When 2H Cu₃Al martensite is calculated with DFT-r2SCAN, the reflectance (450 nm) is 37 %, the reflectance (550 nm) is 69 %, the reflectance (633 nm) is 85 % and the reflectance (650 nm) is 86 %.
When ScNbCo2 (P4/mmm) is calculated with DFT-r2SCAN, the reflectance (450 nm) is 52 %, the reflectance (550 nm) is 51 %, the reflectance (633 nm) is 50 % and the reflectance (650 nm) is 50 %.
When Sc₄CuAl₃ (No. 123) is calculated with DFT-r2SCAN, the reflectance (450 nm) is 51 %, the reflectance (550 nm) is 55 %, the reflectance (633 nm) is 56 % and the reflectance (650 nm) is 56 %.
When Ti₃Rh₁₂Sn (No. 123) is calculated with DFT-r2SCAN, the reflectance (450 nm) is 68 %, the reflectance (550 nm) is 64 %, the reflectance (633 nm) is 66 % and the reflectance (650 nm) is 66 %.
When Ni₃Rh₂ (No. 139) is calculated with DFT-r2SCAN, the reflectance (450 nm) is 71 %, the reflectance (550 nm) is 69 %, the reflectance (633 nm) is 74 % and the reflectance (650 nm) is 74 %.
When TaPd₁₂Zn₃ (No. 123) is calculated with DFT-r2SCAN, the reflectance (450 nm) is 55 %, the reflectance (550 nm) is 66 %, the reflectance (633 nm) is 66 % and the reflectance (650 nm) is 65 %.
We ran DFT-r2SCAN on HfV₃B₄ (No. 25) and found that its reflectance (450 nm) is 48 %, its reflectance (550 nm) is 48 %, its reflectance (633 nm) is 52 % and its reflectance (650 nm) is 52 %.
We ran DFT-r2SCAN on Zr6IrGe2 (P-62m) and found that its reflectance (450 nm) is 50 %, its reflectance (550 nm) is 53 %, its reflectance (633 nm) is 53 % and its reflectance (650 nm) is 54 %.